When a surface Ti atom (bonded to 6 Si, and to N, O and C of the adsorbate; level with the adsorbate-free surface's top heavy atom) beside reacted Co(CO)3(NO) (split into C3CoO3 (on Si and Ti), N (on Si and Ti) and O (on Si and Ti)) on clean C54-TiSi₂(001) slab (coverage 0.64 × 10¹⁴ cm⁻²) is calculated with r2SCAN+rVV10 (remark: the thin slab distorts; the surface is metastable, as it has a lower form; other products may be lower), the smallest bond length d(Ti–Si) is 2.57 Å, the maximum Ti–Si bond length is 2.91 Å, the length of the Ti-N bond to the adsorbed species is 2.06 Å, the length of the Ti-O bond to the adsorbed species is 2.43 Å and the length of the Ti-C bond to the adsorbed species is 2.59 Å. We ran DD-r2SCAN on interstitial H next to interstitial O in β-Ga2O3 (C2/m) (net spin 1 μB at charge +2 and 0 μB at charge +1) (remark: the pair isn't bound at some charges; such values missed their lab check) and found that its luminescence band width at 0 K for capture of an electron by the defect with charge +2 is 0.65 eV. When a Zn atom (bonded to 4 O; 3.63 Å from the defect) at an O vacancy (charge +2; the missing O was bonded to 3 In and 1 Zn; nearest metals In at 2.3 Å, In at 2.4 Å, In at 2.7 Å, Zn at 2.8 Å and Zn at 3.2 Å) in amorphous indium zinc oxide with an atomic In:Zn ratio of 1:5 is calculated with LAK on r2SCAN geometries (remark: such values missed their lab check; a learned potential made the glass; the sign means little, as η is near 1), the ⁶⁷Zn C_Q is -10.9 MHz. We ran r2SCAN+rVV10 on one NH3 molecule in silicon-rich hydrogenated amorphous silicon nitride (SiN:H) with 13% H (modelled as Si52N56H16) (at one cell's bottleneck, centred 1.57 Å from the nearest atom of the undisturbed glass, closest contact H to H 1.31 Å, at the transition state) (remark: the glass is a bond-switching model; bonds of the glass change; for the intact gas, which may also react with the glass; the gas only turns or shifts at the saddle; a lower path may be missing) and found that its 7th highest harmonic normal-mode frequency of the gas species with the glass network fixed is 910 cm⁻¹, its 8th highest harmonic normal-mode frequency of the gas species with the glass network fixed is 880 cm⁻¹, its 9th highest harmonic normal-mode frequency of the gas species with the glass network fixed is 710 cm⁻¹, its 10th highest harmonic normal-mode frequency of the gas species with the glass network fixed is 360 cm⁻¹ and its 11th highest harmonic normal-mode frequency of the gas species with the glass network fixed is 270 cm⁻¹. When a C atom (bonded to H and 2 C, and to Cu of the surface) of intact adsorbed hexafluoroacetylacetone (enol) on Cu(100) (clean surface) (coverage 0.99 × 10¹⁴ cm⁻²) is calculated with r2SCAN+rVV10, the bond distance R(C–H) is 1.08 Å, the d_min(C–C) is 1.39 Å, the max. C-C bond distance is 1.47 Å, the distance from adsorbate C to the bonded surface Cu atom is 2.24 Å and the perpendicular height above the outermost heavy atom of the adsorbate-free substrate is 2.2 Å. We ran harmonic transition-state theory on optB88-vdW//rev-vdW-DF2 on the reaction NiCl2* + B* → NiCl* + BCl* on Ni(111) (remark: the same calculation in rev-vdW-DF2 missed its lab check on barriers; the saddle is only one stage's, and another may be higher; a lower path, on which other bonds change too, may exist; DFT didn't follow the whole path) and found that its base-10 logarithm of the per-site forward rate constant in s⁻¹ at 200 °C and unit coverages is 7.4, its base-10 logarithm of the per-site forward rate constant in s⁻¹ at 300 °C and unit coverages is 8.3, its base-10 logarithm of the per-site forward rate constant in s⁻¹ at 400 °C and unit coverages is 8.9 and its log10 of the reverse rate coefficient in s⁻¹ per surface site at 300 °C, for unit coverages of the reacting species is 4.6. When Pd on Sr's site in cubic SrTiO3 (Pm-3m) is calculated with G0W0@r2SCAN + r2SCAN relaxation energies (remark: less sure for a partly filled d or f shell; a charge may not be stable; the host's gap is unsure; a doubtful quasiparticle; not converged with the cell's size; not checked against measurements), the (−1/−2) double acceptor level above the valence band is 3.22 eV. We ran HSE06 on r2SCAN geometries on an O atom (bonded to 2 In and 1 Zn; 3.55 Å from the defect) at an O vacancy (charge 0; the missing O was bonded to 2 In and 2 Zn; nearest metals Zn at 1.7 Å, In at 1.8 Å, In at 2.1 Å, Zn at 2.3 Å and Zn at 3.0 Å) in amorphous In-Zn oxide (In:Zn = 1:1) (remark: such values missed their lab check; a learned potential made the glass) and found that its C_Q(¹⁷O) is 4.79 MHz. When the gas-phase ligand transfer SiH[N(CH₃)₂]3 + SiH₂Cl₂ → SiCl[N(CH₃)₂]3 + SiH₃Cl is calculated with transition-state theory with Eckart tunneling on ωB97M-V//ωB97X-D3(BJ) (remark: not checked against measurements; part of the path wasn't followed, so the barrier may be higher), the base-10 logarithm of the high-pressure-limit probability of reaction per collision at 100 °C is -23.5, the base-10 logarithm of the high-pressure-limit probability of reaction per collision at 200 °C is -19.9, the base-10 logarithm of the high-pressure-limit probability of reaction per collision at 300 °C is -17.4 and the base-10 logarithm of the high-pressure-limit probability of reaction per collision at 400 °C is -15.7. We ran transition-state theory on RPBE with r2SCAN+rVV10's prefactor on a single zinc adatom at a close-packed step of Al(100) (remark: the same calculation in r2SCAN+rVV10 missed its lab check on barriers) and found that its downhill hop rate across the step edge, per path, 25 °C is 61000 s⁻¹, its downhill hop rate across the step edge, per path, 100 °C is 2.5e+06 s⁻¹, its downhill hop rate across the step edge, per path, 250 °C is 1.7e+08 s⁻¹ and its downhill hop rate across the step edge, per path, 400 °C is 1.8e+09 s⁻¹. When an H atom (neighbours Ga at 1.55 Å (which has 3 O); nearest O at 2.54 and 2.73 Å) at an O vacancy holding one H (charge 0; as H on metal; the missing O was bonded to 2 Ga and 1 Zn; nearest metals Ga at 1.8 Å, Ga at 1.8 Å, Ga at 3.5 Å, Zn at 3.6 Å and Zn at 3.6 Å) in amorphous gallium zinc oxide with an atomic Ga:Zn ratio of 1:1 is calculated with LAK on r2SCAN geometries (remark: a learned potential made the glass; this form is never the stable one in HSE06), the Ns↑ − Ns↓ in the atom's PAW sphere is 0.034 electrons. When an O atom (bonded to 1 In, 1 Ga and 1 Zn; to 2 In, 1 Ga and 1 Zn without the defect; 3.30 Å from the defect) at interstitial H (charge -1; as a hydroxyl; nearest metals Zn at 2.3 Å, Zn at 2.4 Å, In at 2.4 Å, Zn at 2.5 Å and Ga at 3.3 Å) in amorphous In-Ga-Zn oxide (In:Ga:Zn = 2:1:2) is calculated with r²SCAN (remark: not checked against measurements; a learned potential made the glass; it may ionize in a larger cell; metals trap two of the electrons, and in HSE06 such forms are almost never as stable as charge +1; without the cell's charged background, about 0.2 eV higher per unit of positive charge; with the core hole its sign may differ), the O 1s binding energy shift without final-state effects, relative to the O average in the defect-free film is 0.15 eV and the defect-induced initial-state shift in the O 1s binding energy of the same atom is 0.31 eV.